Computed values

GaTaC (space group No. 129); r2SCAN; average volume per atom: 15 A^3/atom